Calculated properties

With DFT (PBE), we obtain for Ga on the Al site (Ga_Al) (next to 9 Al and 5 Ru) in intermetallic Ru2Al3 (space group I4/mmm) (substituted fraction x = 1/27) an electronic density of states near the Fermi level (within about 0.4 eV) of 0.331 states/eV per atom.
Calculations on the (001) surface of YP (space group Fm-3m) (16.8 Å film) with rev-vdW-DF2 (remark: doubtful: it includes the strain energy of another functional's geometry) yield a surface energy of 1.0 J m⁻².